Relaxed structures from a DFT study of these cases:
- an N dangling bond (backed by three Ga) with S in place of the N near the interface of Si3N4 on the polar faces of GaN
- an N dangling bond (backed by three Ga) near the interface of Si3N4 on the polar faces of GaN

They can include metastable forms and reference structures, such as a clean host or a free molecule. Learned potentials proposed many of the starting structures, and made any amorphous part.

A periodic cell (Ga75H20N145SSi50), relaxed in HSE06:
291
Lattice="11.4786 0 0 -0.4415 11.4701 0 -0.2932 -0.2245 23.9293" pbc="T T T"
H 7.224 10.322 0.011
N 10.155 1.224 0.434
N 0.059 6.612 0.532
S 8.216 7.339 0.475
N 9.19 4.364 0.688
N 6.979 1.976 0.825
N 3.824 2.707 0.834
N 0.761 3.563 0.829
N 6.089 4.941 0.778
N 2.129 8.86 0.837
N 10.541 9.659 0.783
N 4.291 11.09 0.773
N 1.679 0.442 0.856
N 3.054 5.766 0.891
N 5.179 8.09 0.914
N 7.391 10.437 1
Ga 8.739 2.471 1.243
Ga 10.234 7.856 1.341
Ga 9.215 10.969 1.316
Ga 0.391 1.683 1.355
Ga 5.657 3.154 1.421
Ga 10.948 4.863 1.414
Ga 4.744 6.253 1.43
Ga 1.79 7.023 1.37
Ga 0.829 10.2 1.392
Ga 6.507 0.289 1.45
Ga 3.365 0.904 1.451
Ga 2.573 4.075 1.468
Ga 7.802 5.415 1.51
Ga 3.86 9.357 1.502
Ga 6.873 8.696 1.581
N 0.343 1.738 3.337
N 8.788 2.495 3.272
N 10.958 4.825 3.337
N 10.097 7.839 3.292
N 9.205 10.933 3.298
N 6.518 0.192 3.406
N 3.463 0.944 3.405
N 5.637 3.252 3.383
N 2.559 3.994 3.412
N 7.86 5.52 3.409
N 4.806 6.311 3.399
N 1.681 7.087 3.357
N 3.889 9.365 3.421
N 0.799 10.121 3.366
N 6.979 8.616 3.468
Ga 1.67 0.449 3.987
Ga 10.082 1.23 3.995
Ga 7.002 1.991 3.961
Ga 3.886 2.726 4.038
Ga 0.793 3.503 4.001
Ga 9.212 4.248 3.997
Ga 6.079 5.017 4.043
Ga 3.011 5.799 3.986
Ga -0.062 6.591 4.017
Ga 8.335 7.326 3.988
Ga 2.104 8.859 4.03
Ga 10.516 9.645 3.976
Ga 7.445 10.432 4.016
Ga 5.204 8.079 4.069
Ga 4.33 11.156 4.064
N 6.999 1.981 5.935
N 9.209 4.266 5.943
N 8.332 7.339 5.938
N 10.516 9.64 5.934
N 1.677 0.452 5.961
N 10.084 1.216 5.958
N 3.891 2.736 5.986
N 0.8 3.505 5.956
N 6.103 5.026 5.977
N 3.011 5.8 5.951
N -0.078 6.577 5.962
N 5.214 8.091 5.999
N 2.118 8.87 5.976
N 7.444 10.41 5.964
N 4.333 11.155 6.005
Ga 6.55 0.204 6.605
Ga 3.435 0.959 6.628
Ga 0.371 1.726 6.626
Ga 8.754 2.484 6.592
Ga 5.664 3.235 6.6
Ga 2.567 4.018 6.605
Ga 10.973 4.783 6.596
Ga 7.877 5.549 6.562
Ga 4.771 6.295 6.608
Ga 1.701 7.08 6.597
Ga 10.089 7.871 6.598
Ga 6.996 8.617 6.575
Ga 3.883 9.367 6.619
Ga 0.797 10.146 6.622
Ga 9.207 10.905 6.614
N 8.752 2.492 8.542
N 5.661 3.231 8.549
N 10.986 4.786 8.546
N 7.874 5.561 8.5
N 1.71 7.083 8.537
N 10.101 7.898 8.547
N 6.991 8.621 8.519
N 6.542 0.189 8.565
N 3.439 0.96 8.581
N 0.382 1.723 8.597
N 2.571 4.014 8.561
N 4.781 6.284 8.552
N 3.885 9.352 8.556
N 0.808 10.143 8.591
N 9.208 10.904 8.573
Ga 9.199 4.296 9.13
Ga -0.061 6.597 9.141
Ga 8.328 7.349 9.123
Ga 5.229 8.077 9.144
Ga 10.081 1.223 9.197
Ga 6.987 1.974 9.193
Ga 3.891 2.745 9.22
Ga 0.828 3.51 9.244
Ga 6.123 5.012 9.159
Ga 3.006 5.796 9.203
Ga 2.126 8.854 9.223
Ga 7.437 10.391 9.191
Ga 4.313 11.136 9.182
Ga 1.699 0.436 9.284
Ga 10.539 9.673 9.285
N 8.341 7.371 11.037
N 10.06 1.239 11.136
N 9.196 4.336 11.053
N 6.139 4.978 11.11
N 3.002 5.799 11.147
N -0.063 6.631 11.059
N 5.244 8.041 11.079
N 4.277 11.086 11.117
N 6.99 1.957 11.158
N 3.893 2.751 11.173
N 0.826 3.525 11.238
N 2.142 8.828 11.179
N 7.426 10.389 11.16
N 1.712 0.421 11.261
N 10.55 9.736 11.317
Ga 6.474 0.153 11.719
Ga 8.771 2.56 11.699
Ga 10.958 4.863 11.654
Ga 7.869 5.617 11.719
Ga 4.796 6.245 11.708
Ga 10.087 7.891 11.734
Ga 6.997 8.58 11.707
Ga 0.35 1.708 11.847
Ga 5.663 3.211 11.776
Ga 1.671 7.048 11.819
Ga 3.928 9.274 11.751
Ga 3.485 0.956 11.863
Ga 2.604 4.048 11.924
Ga 9.125 10.997 11.866
Ga 0.926 10.099 12.009
H 3.733 1.104 13.444
H 0.21 1.515 13.39
N 8.949 2.947 13.549
N 6.113 0.01 13.554
N 10.799 5.193 13.587
N 8.087 5.767 13.633
N 5.02 6.09 13.602
N 9.994 7.809 13.63
N 6.984 8.269 13.595
N 1.398 7.126 13.74
N 4.059 8.669 13.742
N 2.955 4.273 13.798
N 9.032 -0.006 13.937
N 5.581 3.123 13.872
H -0.013 4.531 14.009
N 1.567 9.808 13.959
H 6.551 3.378 14.086
Si 9.158 4.567 14.08
H 4.265 9.602 14.127
Si 8.401 7.407 14.153
Si 5.497 7.598 14.195
Si -0.22 6.83 14.266
Si 4.557 4.639 14.359
H 0.463 2.653 14.462
Si 2.383 8.331 14.482
H 9.329 10.971 14.487
Si 5.619 1.335 14.589
Si 6.967 11.177 14.623
Si 8.849 1.713 14.713
N 0.563 3.397 15.155
N 7.271 1.371 15.287
Si 2.185 3.908 15.27
Si 0.904 10.593 15.255
N 1.534 0.8 15.505
N 9.213 4.319 15.745
N 10.682 10.646 15.677
N 3.376 2.74 15.845
N 4.669 0.467 15.901
N 10.115 1.834 15.903
N 5.698 7.644 15.904
N 8.472 7.848 15.859
N 6.596 10.17 15.926
N -0.387 6.781 16.013
N 4.709 4.83 16.088
Si 10.624 3.458 16.17
N 2.811 8.038 16.17
Si -0.086 0.803 16.279
Si 3.033 1.177 16.275
H 9.05 5.103 16.361
N 1.959 5.252 16.399
Si 7.043 8.583 16.439
Si 9.811 7.579 16.901
Si 4.383 7.927 16.9
N 1.293 10.022 16.892
Si 5.279 10.865 16.916
Si 4.541 3.34 16.98
H 6.423 2.052 17.065
Si 0.503 5.748 17.149
Si 3.452 5.393 17.204
Si -0.358 10.196 17.298
N 4.251 9.577 17.517
N 11.079 4.212 17.608
Si 2.518 9.162 17.595
N 5.696 2.357 17.716
N 2.602 1.351 17.92
H 6.817 6.067 17.892
N 10.307 8.913 17.936
N -0.129 0.317 17.999
N 9.411 6.426 18.093
N 4.072 6.698 18.1
N 6.847 0.124 18.165
N 3.508 4.001 18.201
N 7.094 8.768 18.151
H 2.051 0.613 18.33
N 0.625 6.746 18.576
H 8.738 2.152 18.696
Si 7.949 6.007 18.833
Si 2.691 2.722 18.934
Si 7.374 10.367 18.863
Si 5.904 1.281 19.149
N 9.662 2.213 19.111
Si 10.079 3.892 19.05
N 2.123 8.846 19.329
Si 10.373 0.687 19.41
N 8.376 4.438 19.365
Si 10.593 6.506 19.367
N 8.984 10.679 19.476
Si 10.113 9.297 19.643
Si 6.52 8.135 19.724
Si 4.294 6.28 19.821
N 4.989 -0.068 19.949
Si 1.622 7.263 19.93
N 1.326 3.024 19.965
N 3.844 2.284 20.105
N 10.966 4.972 20.065
N 5.443 4.907 20.182
N 2.584 5.859 20.264
N 7.525 6.888 20.28
N 9.938 7.762 20.308
N 4.912 7.927 20.266
N 6.639 9.772 20.303
N 6.413 2.482 20.363
Si 7.124 4.047 20.449
N 2.154 0.318 20.5
Si 1.155 4.653 20.604
N -0.014 9.894 20.581
Si 1.731 10.062 20.57
Si 3.786 0.728 20.797
Si 4.909 3.364 20.754
Si 4.802 9.746 20.796
Si 1.143 1.597 21.046
N 11 0.941 21.129
H -0.372 10.699 21.106
N 0.729 7.362 21.547
Si 8.738 7.416 21.481
H 0.173 8.215 21.495
N 3.158 9.887 21.663
Si 7.302 10.153 21.878
N 8.361 0.349 22.105
N 7.37 4.3 22.188
N 8.357 8.893 22.213
N 0.809 4.821 22.315
N 9.594 6.014 22.327
H 7.549 0.915 22.363
N 4.519 3.624 22.409
N 5.556 10.16 22.394
N 4.084 0.936 22.472
Si 9.813 1.275 22.487
N 1.682 2.292 22.534
N 10.137 3.042 22.519
H 5.475 6.103 22.587
Si -0.136 6.223 22.624
Si 8.982 4.404 22.835
Si 4.068 10.826 22.949
Si 3.429 2.398 23.04
Si 0.392 3.35 23.034
Si 5.785 4.708 22.951
H 1.899 8.636 23.747
H 10.152 9.413 23.693
H 4.949 7.912 23.827
